Computed values

compound & case & functional & remark & log10 of the reaction rate per free site (s⁻¹) from the gas phase at 1 Torr and 100 °C & log10 of the reaction rate per free site (s⁻¹) from the gas phase at 1 Torr and 200 °C & log10 of the reaction rate per free site (s⁻¹) from the gas phase at 1 Torr and 300 °C & log10 of the reaction rate per free site (s⁻¹) from the gas phase at 1 Torr and 400 °C & log10 of the rate constant (s⁻¹) for reaction from the adsorbed state at 100 °C & log10 of the rate constant (s⁻¹) for reaction from the adsorbed state at 200 °C \\
\hline
Si(111):H (one H per top-layer Si) & reaction Si-H* + AlMe3 → Si-AlMe2* + CH4 (ligand exchange on a hydrogen-ended surface), 1.15 nm² cell & transition-state theory on rev-vdW-DF2//r2SCAN+rVV10 & not checked against measurements & -7.2 & -5.7 & -4.6 & -3.9 & -1.1 & 1.6 \\